DFT results

Crystal  Case  Theory  Remark  Result
isolated neutral Rb–Nb atom pair  lowest electronic state found, head-on collision, by centre-of-mass energy  scalar-relativistic MP2  not checked against measurements; less sure, as one determinant describes the pair poorly  distance of closest approach (at 1 eV) 2.290 Å; distance of closest approach (at 3 eV) 2.034 Å
isolated neutral O–Cs atom pair  lowest electronic state found, head-on collision, by centre-of-mass energy  scalar-relativistic MP2  not checked against measurements  distance of closest approach (at 1000 eV) 0.4772 Å; distance of closest approach (at 3000 eV) 0.3109 Å
isolated neutral O–Ru atom pair  lowest electronic state found, head-on collision, by centre-of-mass energy  scalar-relativistic PBE0  not checked against measurements  distance of closest approach (at 1000 eV) 0.4427 Å; distance of closest approach (at 3000 eV) 0.2889 Å
isolated neutral N–Si atom pair  lowest electronic state found, head-on collision, by centre-of-mass energy  scalar-relativistic CCSD(T)  not checked against measurements; the basis may hold a barely bound electron too tightly  distance of closest approach (at 3000 eV) 0.1747 Å